First-principles data

| Compound | Space group | Case | Method | Ground-state q_Bader(P) [e] |
|---|---|---|---|---|
| HfSiO4 | I41/amd | phosphorus dopant on a silicon site adjacent to a nitrogen dopant on an oxygen site, charge 0, atom: P with 1 N at 1.55 Å and 3 O at 1.57 to 1.58 Å, part of the defect | DFT-r2SCAN | 3.64 |